DFT results

Calculations on largely disordered IrZr on amorphous ZrO2 with 2 O/nm² between them with r2SCAN (remark: a learned potential made the glass; this method failed its lab check) yield a metal gate effective work function of 3.619 eV.
With r2SCAN, we obtain for a SnW/Al2O3 stack (remark: a learned potential made the glass; this method failed a lab check: effective work function on HfO₂) a metal gate effective work function of 4.350 eV.
With r2SCAN, we obtain for a CoSn/HfSiO4 stack (remark: a learned potential made the glass; this method failed a lab check: effective work function on HfO₂) a metal gate effective work function of 4.555 eV.
Calculations on a BeZr/ZrO2 stack with r2SCAN (remark: a learned potential made the glass; this method failed a lab check: effective work function on HfO₂) yield a metal gate effective work function of 3.689 eV.
With r2SCAN, we obtain for a Fe3Lu/ZrO2 stack (remark: a learned potential made the glass; this method failed a lab check: effective work function on HfO₂) a metal gate effective work function of 3.712 eV.
With r2SCAN, we obtain for an Ir3Zn/ZrO2 stack (remark: a learned potential made the glass; this method failed a lab check: effective work function on HfO₂) a metal gate effective work function of 4.481 eV.
Calculations on largely disordered Sc3Tl on amorphous HfO2 with r2SCAN (remark: a learned potential made the glass; this method failed its lab check) yield a metal gate effective work function of 3.448 eV.
With r2SCAN, we obtain for a crystalline Hf3VC4/HfO2 stack, interfacial oxygen 7 nm⁻² (remark: a learned potential made the glass; this method failed its lab check) a metal gate effective work function of 3.722 eV.
With r2SCAN, we obtain for a Mg3Mo/HfSiO4 stack (remark: a learned potential made the glass; this method failed a lab check: effective work function on HfO₂) a metal gate effective work function of 3.776 eV.
With r2SCAN, we obtain for Ir3Y on amorphous HfSiO4 (remark: a learned potential made the glass; this method failed a lab check: effective work function on HfO₂) a metal gate effective work function of 3.985 eV.
Calculations on a Mn3Ir/Al2O3 stack with r2SCAN (remark: a learned potential made the glass; this method failed a lab check: effective work function on HfO₂) yield a metal gate effective work function of 4.651 eV.
Calculations on a crystalline W/Al2O3 stack, interfacial oxygen 7 nm⁻² with r2SCAN (remark: a learned potential made the glass; this method failed its lab check) yield a metal gate effective work function of 5.106 eV.
Calculations on a largely disordered NiSr/HfSiO4 stack, interfacial oxygen 7 nm⁻² with r2SCAN (remark: a learned potential made the glass; this method failed its lab check) yield a metal gate effective work function of 3.616 eV.
Calculations on a Be3Pt/ZrO2 stack with r2SCAN (remark: a learned potential made the glass; this method failed a lab check: effective work function on HfO₂) yield a metal gate effective work function of 3.810 eV.
Calculations on crystalline AlW on amorphous Al2O3 with 4.5 O/nm² between them with r2SCAN (remark: a learned potential made the glass; this method failed its lab check) yield a metal gate effective work function of 4.110 eV.
Calculations on a crystalline Ti3ZrC4/HfO2 stack, interfacial oxygen 2 nm⁻² with r2SCAN (remark: a learned potential made the glass; this method failed its lab check) yield a metal gate effective work function of 3.536 eV.
With r2SCAN, we obtain for CaTa on amorphous HfO2 (remark: a learned potential made the glass; this method failed a lab check: effective work function on HfO₂) a metal gate effective work function of 3.320 eV.
With r2SCAN, we obtain for crystalline Ru3Nb on amorphous HfO2 with 4.5 O/nm² between them (remark: a learned potential made the glass; this method failed its lab check) a metal gate effective work function of 4.592 eV.
With r2SCAN, we obtain for a crystalline Ru3Ir/HfO2 stack, interfacial oxygen 4.5 nm⁻² (remark: a learned potential made the glass; this method failed its lab check) a metal gate effective work function of 5.118 eV.
With r2SCAN, we obtain for a largely disordered Au3Lu/Al2O3 stack, interfacial oxygen 4.5 nm⁻² (remark: a learned potential made the glass; this method failed its lab check) a metal gate effective work function of 4.506 eV.
Calculations on a crystalline Mo3VN4/ZrO2 stack, interfacial oxygen 2 nm⁻² with r2SCAN (remark: a learned potential made the glass; this method failed its lab check) yield a metal gate effective work function of 4.443 eV.
With r2SCAN, we obtain for a crystalline Hf3TaN4/Al2O3 stack, interfacial oxygen 7 nm⁻² (remark: a learned potential made the glass; this method failed its lab check) a metal gate effective work function of 4.420 eV.
Calculations on crystalline TaZrC2 on amorphous Al2O3 with 4.5 O/nm² between them with r2SCAN (remark: a learned potential made the glass; this method failed its lab check) yield a metal gate effective work function of 3.900 eV.
Calculations on crystalline TaW on amorphous HfSiO4 with r2SCAN (remark: a learned potential made the glass; this method failed its lab check) yield a metal gate effective work function of 4.532 eV.